Computed values

At the DFT-r2SCAN level, the (Mg_{Si} + F_{O}) complex in low quartz (SiO₂) (charge -1) (remark: such values missed their lab check) shows an initial-state Si 2p binding-energy shift from the perfect crystal (one atom 3.3 Å from the defect's centre) of -1.80 eV, an initial-state O 1s binding-energy shift from the perfect crystal (one atom 3.4 Å from the defect's centre) of -0.64 eV, an initial-state Si 2p binding-energy shift from the perfect crystal (mean over 2 atoms 3.5 Å from the defect's centre) of -1.77 eV, an initial-state O 1s binding-energy shift from the perfect crystal (one atom 3.5 Å from the defect's centre) of -0.23 eV, an initial-state O 1s binding-energy shift from the perfect crystal (one atom 3.8 Å from the defect's centre, the lower in value of 2 sorts there) of -1.12 eV and an initial-state O 1s binding-energy shift from the perfect crystal (one atom 3.8 Å from the defect's centre, the higher in value of 2 sorts there) of -0.58 eV.

At the DFT-HSE06 level, S_{O} in hafnon (HfSiO₄) (remark: a further charge may be stable) shows a highest stable charge of 4 e and a lowest stable charge of -2 e.

According to PBEsol ΔSCF on r²SCAN+rVV10 geometries, a Cl atom (in ClMoO2; bonded to Mo, and to Zn of the surface) of the adsorbed product of the step O-H* + MoO2Cl2 → O-MoO2Cl* + HCl on hydroxylated wurtzite ZnO(0001) surface with 5.6 OH per nm² in bridge sites (coverage 0.92 per nm²) (remark: its lab check passed, but had no case like this; the slab has an unscreened polarization field; the slab's own field lowers the top's lines by roughly 0.2 eV against the substrate's; the product may have lower forms) has a core-level Cl 2p3/2 binding energy (from the vacuum level of the adsorbate-free surface, calibrated to one measured line) of 201.79 eV.

At the HSE06 ΔSCF on r²SCAN geometries level, Va_{N} in c-BN (charge -1, atom: B with 3 N at 1.54 to 1.80 Å and 1 B at 2.01 Å, 1.5 Å from the defect) (remark: such values missed their lab check, which had only other elements) shows a core-level B 1s binding-energy shift (relative to the perfect crystal) of -1.86 eV.

According to RPBE//rev-vdW-DF2, the surface reaction HCl_ads + O_ads → OH_ads + Cl_ads on Mo(321) (remark: a lower minimum lies just before the saddle; no saddle was found on the path; the top lies below the separated reactants or products) has an energy of the proposed path's top above the separately adsorbed reactants of -0.28 eV.

According to RPBE//rev-vdW-DF2, the reaction CH2NH* → CHNH* + H* on Al-terminated Al3Ti(110) (remark: not checked against measurements) has a reaction energy (each species adsorbed separately) of 0.44 eV.

According to HSE06 on r²SCAN+rVV10 geometries, wurtzite AlN doped with B (16.7% of all cation sites), with the dopants filling adjacent c-planes in sequence (stress-free, Al40B8N48 cell, uniform polarization reversal through the layered hexagonal structure) has a theoretical band gap (at the transition state) of 3.83 eV.

At the HSE06 (partly with r²SCAN force constants) + T-matrix and Boltzmann transport level, C_{N} in aluminum nitride (AlN) (charge -1, no free-carrier scattering, 1e20 defects/cm³, averaged over directions) (remark: the same calculation in r2SCAN missed its lab check on dopants that give free carriers; the defect's scattering is probably a little low; the change in the bonds probably reaches beyond the atoms calculated) shows a lattice thermal conductivity at 300 K (with only the defect's force-constant change) of 296 W/(m K).

According to HSE06 at r²SCAN's lattice, the (Hᵢ + Sn_{Hf}) complex in baddeleyite-type HfO₂ (charge +1, C1 symmetry, local vibrational mode: the highest of 2, mainly a stretch of O-H) has a harmonic wavenumber of 3588 cm-1.

At the DD-RSH-CAM level, Co_{Al} in alpha-AlF₃ (remark: this method missed its lab check on levels) shows an emission width at 300 K (hole capture at charge -1) of 0.92 eV.

At the ωB97M-V//r²SCAN+rVV10 level, the reaction Sc(acac)3* → Sc vacancy + Sc(acac)3(g) at a top Sc atom (originally bonded to 6 F) on sixfold-coordinated site on ScF₃(100) (1.62 nm² cell) (remark: not checked against measurements; a state may be metastable; crowded by its periodic images; includes a rearrangement of the surface; the vacancy's form may be peculiar to r2SCAN+rVV10) shows a desorption energy of the etch product of 3.11 eV.

According to LAK on r²SCAN geometries, an In atom (neighbours O at 2.10, 2.10, 2.21 and 2.21 Å; H at 1.85 Å; nearest metal Ga at 3.18 Å; 1.85 Å from the defect) at an O vacancy holding one H (charge +1; as H on metal; the missing O was bonded to 3 Ga; nearest metals Ga at 1.6 Å, Ga at 2.1 Å, Ga at 2.7 Å, Ga at 2.8 Å and In at 3.3 Å) in a-InGaZnO₄ model prepared by cooling at 3 K/ps (remark: such values missed their lab check, which had only other elements; a learned potential made the glass; includes a lasting rearrangement of the glass) has a quadrupole coupling C_Q of ¹¹⁵In of -182 MHz and a field-gradient asymmetry η of 0.80.

According to ωB97M-V//ωB97X-D3(BJ), the gas-phase ion-pair formation e⁻ + SnMeF2 → SnMeF⁺ + F⁻ + e⁻ (remark: not checked against measurements) has a thermochemical threshold energy at 0 K of 8.90 eV.

According to ωB97M-V//ωB97X-D3(BJ), the gas-phase dissociation SiFCl⁻ → SiF⁻ + Cl (remark: not checked against measurements) has a dissociation energy at 0 K of 4.66 eV.

At the r²SCAN+rVV10 level, Y-doped wurtzite Al₀.₇₅Sc₀.₂₅N with Y on 16.7% of cation sites ((0001) film at -2% biaxial strain, one quasi-random Al28Sc12Y8N48 cell) (remark: this method missed its lab check) shows an optical permittivity perpendicular to c of 5.23 and an optical permittivity along c of 5.39.

At the PBEsol with a finer k-mesh on r²SCAN+rVV10 geometries level, a shorted capacitor of wurtzite Al0.67Sc0.33N (0001) between Pt(111) electrodes (8 cation planes thick, ordered alloy with zigzag chains of the rarer cation, fcc Pt strained to fit the film, abrupt single-domain model, with 1/3 N removed and 1/3 O added for each outermost cation at its top interface, polarized toward the top interface) (remark: not checked against measurements; includes any change in the interface's reconstruction) shows an energy change from the stoichiometric interface (relative to N2 and O2 at 0 K, uncorrected) of -3.47 eV per N replaced.

According to PBEsol on HSE06 geometries, interstitial vanadium in Si (charge +1, spin 2, about D2d symmetry) (remark: the ground state is unsure; not a gapped ground state in this method) has a net spin on all the Si atoms of 1.97 electrons and a net spin on all the V atoms of 2.03 electrons.

At the scalar-relativistic r²SCAN level, an isolated neutral Ne–Bi atom pair (lowest electronic state found, the interaction energy over the bare nuclei's repulsion) (remark: not checked against measurements) shows a screening function (0.25 Å apart) of 0.167, a screening function (0.3 Å apart) of 0.129, a screening function (0.35 Å apart) of 0.102, a screening function (0.4 Å apart) of 0.0821, a screening function (0.45 Å apart) of 0.0665 and a screening function (0.5 Å apart) of 0.0541.

At the r²SCAN-D4//ωB97X-D3(BJ) level, the gas-phase dissociative electron attachment e⁻ + PtBr(CO) → PtBr⁻ + CO (remark: not checked against measurements; includes a large, rough spin-orbit shift) shows a thermochemical threshold energy at 0 K of 0.68 eV.

According to r²SCAN+rVV10, a freestanding Hf₀.₅Zr₀.₅O₂ membrane with (010) faces and 6 cation layers, derived from the monoclinic P21/c polymorph (Hf and Zr in alternate planes, with 4 H2O taken up on each face per 27 Å² cell) (remark: not checked against measurements) has a surface stress along the cell's 5.11 Å edge (positive if tensile) of -0.54 N/m, a surface stress perpendicular to the cell's 5.11 Å edge (positive if tensile) of -1.29 N/m and a magnitude of the shear surface stress along the cell's 5.11 Å edge of 0.33 N/m.

According to CCSD(T)//ωB97X-D3(BJ), the gas-phase dissociative ionization e⁻ + RhMe(CO)2 → RhMe(CO) + CO⁺ + 2 e⁻ (remark: not checked against measurements) has a thermochemical threshold energy at 0 K of 15.43 eV.

According to DFT-r2SCAN, a vacancy of La next to a vacancy of O in hexagonal La2O3 (space group P-3m1) (in its lowest form at each charge) (remark: not checked against measurements) has a transition level above valence band (-1/-2) of 3.62 eV, a pressure coefficient of the transition level's height above the valence band (-1/-2) of -1 meV/GPa and a pressure coefficient of the transition level's depth below the conduction band (-1/-2) of 2 meV/GPa.

According to ωB97M-V/C-PCM//B3LYP-D4, acid hydrolysis of the Nb–N bond by aqueous H₃O⁺ in the NbO(OH)₂-NHNbO(OH)₂ cluster model of an oxidized niobium nitride surface (3 further explicit waters, etchant at 1 mol/L, hydrolysis) (remark: this method missed its lab check; rough, as its top isn't a saddle; the metal has fewer neighbors than in many solids, so may react far more easily than its film; the metal may hold too few waters; ωB97M-V's barriers on metals are below measured ones; forms with a further bridge, which can be much lower, were left out) has a Gibbs energy barrier at 25 °C (largest rise from the reactants or any minimum reached first) of 38.6 kJ/mol and a log10 of the Eyring rate per bond in s⁻¹ (25 °C, 1 mol/L of etchant) of 6.0.

According to PBEsol on HSE06 geometries, Va_{O} in theta-Al₂O₃ (charge +1, spin 1/2, on the O site with 3 Al at a mean 1.83 Å, about Cs symmetry, nucleus: O with 3 Al at 1.74 to 1.89 Å, 1.74 Å from the atom with the most spin, mean of 2 alike) (remark: this charge is never the stable one) has an isotropic ¹⁷O hyperfine coupling a of -26.9 MHz, an axial ¹⁷O hyperfine coupling b (A∥ = a + 2b) of -5.86 MHz, a quadrupole coupling eQVzz/h of ¹⁷O of 3.76 MHz and a net spin on the atom (in its Voronoi cell) of 0.039 electrons.

At the scalar-relativistic ωB97M-V level, an isolated neutral H–Ar atom pair (lowest electronic state found, relative to the separate atoms) (remark: not checked against measurements) shows an interaction energy (0.25 Å apart) of 313.7 eV, an interaction energy (0.3 Å apart) of 224.6 eV, an interaction energy (0.35 Å apart) of 165.2 eV, an interaction energy (0.4 Å apart) of 123.0 eV, an interaction energy (0.45 Å apart) of 92.12 eV and an interaction energy (0.5 Å apart) of 69.35 eV.

According to DFT-PBEsol, antipolar orthorhombic Pbca HfO₂ with cation fractions of 12.5% indium and 12.5% niobium (stress-free, one quasi-random Hf24In4Nb4O64 cell) (remark: not checked against measurements) has an energy relative to the polar Pca21 phase of -13.1 meV per formula unit.

According to DFT-r2SCAN, an O atom (neighbours Zn at 2.00 Å (which has 4 O), In at 2.13 Å (5 O), Zn at 2.14 Å (4 O), Zn at 2.14 Å (5 O); 2.81 Å from the defect) at an O vacancy holding one H (charge +1; as H on metal; the missing O was bonded to 2 In and 1 Zn; nearest metals Zn at 1.8 Å, In at 2.0 Å, In at 2.3 Å, In at 3.3 Å and Zn at 3.5 Å) in amorphous In-Ga-Zn oxide (In:Ga:Zn = 2:1:3) (remark: such values missed their lab check; a learned potential made the glass) has a quadrupole coupling C_Q of ¹⁷O of -0.88 MHz and a field-gradient asymmetry η of 0.81.

According to r²SCAN+rVV10, a surface Ti atom (bonded to 5 N and H; 0.1 Å below the adsorbate-free surface's top heavy atom) beside intact adsorbed SiHCl3 on clean (100) surface of TiN (coverage 0.86 per nm²) (remark: at best metastable, as a reacted form is lower) has a shortest bond length Ti-N of 2.02 Å, a longest bond length Ti-N of 2.27 Å and a bond length Ti-H of 2.16 Å.

According to DFT (LDA), Zn-doped tetragonal (P42/nmc) Hf₀.₅Zr₀.₅O₂ with Zn on 3.12% of cation sites and compensating vacancies on 1.56% of O sites (clamped to the polar phase's (001) plane at -2% biaxial strain, in its own lowest orientation, one quasi-random Zr16Hf15ZnO63 cell) (remark: not checked against measurements) has a mean optical permittivity of 5.37.

At the PBEsol (partly with r²SCAN force constants) + T-matrix and Boltzmann transport level, Br replacing As in GaAs (1E20 defects/cc, defect charge +2, free-carrier scattering off) (remark: the same calculation in r2SCAN missed its lab check on dopants that give free carriers) shows a lattice thermal conductivity at 300 K (with only the defect's mass change) of 35.9 W/(m K).

At the r²SCAN+rVV10 level, graphene with an adsorbed Bi_3 cluster (unreacted with the surface) (remark: this method missed its lab check) shows an energy of the heaped or upright form less the flat-lying form of 0.13 eV.

At the r²SCAN+rVV10 level, the reaction NH2* + EtOH → OEt* + NH3 (EtOH = ethanol) on amorphous Si₃N₄ surface with 4.3 NH₂ nm⁻² and 4.3 NH nm⁻² (1.16 nm² cell) (remark: one patch of a glass that a learned potential made; the slab has a lower form) shows a Bader charge of the reacting Si atom at the transition state of 3.22 e, a Bader charge of the reacting N atom at the transition state of -1.44 e, a Bader charge of the reacting O atom at the transition state of -1.32 e and a Bader charge of the reacting H atom at the transition state of 0.54 e.